When a neutral platinum-on-manganese antisite (PtMn) in Pt5Mn in C2/m, No. 12 (36-site supercell) is calculated with DFT-PBEsol, the mean outward shift of the defect site's first shell of neighbours is 0.029 Å and the largest shift of a host atom is 0.047 Å.
We ran DFT (r2SCAN) on a neutral missing silicon atom (VSi) (9-fold site) in Rh6YSi4 in P-6m2, No. 187 (33-site supercell) and found that its mean outward shift of the defect site's first shell of neighbours is -0.038 Å and its largest shift of a host atom is 0.089 Å.
We ran DFT (r2SCAN) on a neutral missing magnesium atom (VMg) in Zr4Mg3 in P6_3/m, No. 176 (28-site supercell) and found that its mean outward shift of the defect site's first shell of neighbours is -0.004 Å and its largest shift of a host atom is 0.053 Å.
When a neutral missing palladium atom (VPd) (site 2 of 4) in Pd9Nb2Y in P4/mmm, No. 123 (24-site supercell) is calculated with DFT (r2SCAN), the mean outward shift of the defect site's first shell of neighbours is -0.049 Å and the largest shift of a host atom is 0.096 Å.
We ran DFT (r2SCAN) on a neutral missing aluminum atom (VAl) in Al3Au2Y in P6/mmm, No. 191 (54-site supercell) and found that its mean outward shift of the defect site's first shell of neighbours is -0.112 Å and its largest shift of a host atom is 0.170 Å.
We ran DFT-PBEsol on a neutral missing iodine atom (VI) (next to 2 I and 1 Sr) in SrI4 in P-1, No. 2 (30-site supercell) and found that its mean outward shift of the defect site's first shell of neighbours is -0.646 Å and its largest shift of a host atom is 1.525 Å.
We ran DFT (r2SCAN) on a neutral platinum-on-gallium antisite (PtGa) (8-fold site) in Ga3Pt4MgSr2 in P-4m2, No. 115 (40-site supercell) and found that its mean outward shift of the defect site's first shell of neighbours is 0.015 Å and its largest shift of a host atom is 0.156 Å.
We ran DFT (r2SCAN) on a neutral missing fluorine atom (VF) (2-fold site) in Tl2FrF7 in Cmmm, No. 65 (30-site supercell) and found that its mean outward shift of the defect site's first shell of neighbours is 0.375 Å and its largest shift of a host atom is 0.511 Å.
When a neutral missing tellurium atom (VTe) (site 1 of 5) in Zn4Hg2SeTe5 in P3m1, No. 156 (36-site supercell) is calculated with DFT (r2SCAN), the mean outward shift of the defect site's first shell of neighbours is -0.035 Å and the largest shift of a host atom is 1.238 Å.
We ran DFT (r2SCAN) on a neutral C vacancy (next to 3 Mo and 3 Zr) in Zr2Ta2MoC5 in C2/m (30-atom cell) and found that its mean outward shift of the defect site's first shell of neighbours is 0.152 Å and its largest shift of a host atom is 0.227 Å.
We ran DFT (r2SCAN) on a neutral missing tantalum atom (VTa) in CoTa4Si in I422, No. 97 (24-site supercell) and found that its mean outward shift of the defect site's first shell of neighbours is -0.008 Å and its largest shift of a host atom is 0.217 Å.
When a neutral missing copper atom (VCu) (site 3 of 3) in AlCu3Ti4 in P4mm, No. 99 (32-site supercell) is calculated with DFT (r2SCAN), the mean outward shift of the defect site's first shell of neighbours is -0.067 Å and the largest shift of a host atom is 0.146 Å.